Simulation summary

Within r²SCAN, Ge2 Sc1 (Cmcm, orthorhombic) is found to have a lowest mode Grüneisen parameter among Γ-point phonons above 50 cm⁻¹ of 0.99, a Grüneisen constant of the highest-wavenumber vibration at the Brillouin zone centre of 1.46, a pressure coefficient dν/dP of the highest optical mode at Γ of 4.75 cm⁻¹ per GPa, a frequency of the highest optical mode at q = 0 neglecting LO–TO splitting of 270 cm^-1, a pressure coefficient of the highest-frequency Raman mode of 4.75 cm⁻¹ per GPa and a bulk modulus B under hydrostatic conditions of 83 GPa.